compound & space group & theory & result \\
\hline
Dy4Te3S4 & C2/m & r²SCAN+rVV10 & 5d orbital population per Dy atom (occupied states) 1.9; 5s orbital population per Te atom (occupied states) 1.8; occupied Te 5s band center relative to the valence band maximum -10.25 eV; 5p orbital population per Te atom (occupied states) 4.4; occupied Te 5p band center relative to the valence band maximum -1.82 eV; 3p orbital population per S atom (occupied states) 4.7 \\
Mg-Ir-Pt compound Mg4IrPt3 & P4/mmm & r2SCAN & 5d orbital population per Ir atom (occupied states) 8.6; centroid of the occupied Ir 5d PDOS (EF = 0) -1.98 eV; 5d orbital population per Pt atom (occupied states) 9.4; centroid of the occupied Pt 5d PDOS (EF = 0) -3.32 eV \\
CoV2O6·2H2O & Pnma & r²SCAN+U & 3d orbital population per Co atom (occupied states) 7.1; occupied Co 3d band center relative to the valence band maximum -2.20 eV; 3d orbital population per V atom (occupied states) 2.9; occupied V 3d band center relative to the valence band maximum -3.90 eV; 2p orbital population per O atom (occupied states) 4.9; occupied O 2p band center relative to the valence band maximum -3.30 eV \\
TlSO3Cl & R-3m & r2SCAN & 6s orbital population per Tl atom (occupied states) 2.0; occupied Tl 6s band center relative to the valence band maximum -1.87 eV; 6p orbital population per Tl atom (occupied states) 0.4; occupied Tl 6p band center relative to the valence band maximum -3.03 eV; 3p orbital population per S atom (occupied states) 1.5; occupied S 3p band center relative to the valence band maximum -5.77 eV \\
lanthanum cerium nickel selenide (LaCeNiSe4) & P21/m & r2SCAN & 5d orbital population per La atom (occupied states) 1.8; 4f orbital population per La atom (occupied states) 0.2; centroid of the occupied La 4f PDOS (EF = 0) -2.02 eV; 5d orbital population per Ce atom (occupied states) 1.9; 4f orbital population per Ce atom (occupied states) 1.2; centroid of the occupied Ce 4f PDOS (EF = 0) -0.46 eV \\
ZrHf3Sb2P2 & P3m1 & r2SCAN & 5d orbital population per Hf atom (occupied states) 3.2; centroid of the occupied Hf 5d PDOS (EF = 0) -3.10 eV; 4d orbital population per Zr atom (occupied states) 3.2; centroid of the occupied Zr 4d PDOS (EF = 0) -2.79 eV; 5s orbital population per Sb atom (occupied states) 1.5; centroid of the occupied Sb 5s PDOS (EF = 0) -9.90 eV \\
PaO5P & C2/c & r2SCAN & 2p orbital population per O atom (occupied states) 4.8; occupied O 2p band center relative to the valence band maximum -2.43 eV \\
Sc4InS2 & Cmcm & r2SCAN & 3d orbital population per Sc atom (occupied states) 1.9; centroid of the occupied Sc 3d PDOS (EF = 0) -2.21 eV; 5s orbital population per In atom (occupied states) 1.3; centroid of the occupied In 5s PDOS (EF = 0) -5.69 eV; 5p orbital population per In atom (occupied states) 2.8; centroid of the occupied In 5p PDOS (EF = 0) -1.69 eV \\